First-principles data

Calculations on a Zn atom (in C2H5Zn; bonded to C, and to Si of the surface) of the adsorbed product of the step Si-H* + ZnEt2 → Si-ZnEt* + C2H6 on Si0.5Ge0.5(100)-(2×1), with one H on each dimer atom (coverage 0.82 per nm²) with r2SCAN+rVV10 (remark: one random arrangement of the alloy; the product may have lower forms) yield a d(Zn–C) of 1.94 Å, an adsorbate–surface Zn–Si bond length of 2.33 Å and a height relative to the topmost heavy atom of the surface before adsorption of 2.0 Å.